Computed values

Ge(001)-(2×1):H, reaction BH3(g) + H* → BH2* + H2(g) (exchange with a surface group; the two bonds swap partners) at a surface Ge atom, A = 2.56 nm² per surface cell | r2SCAN+rVV10 | B-Ge bond length of the newly formed bond in the product: 1.97 Å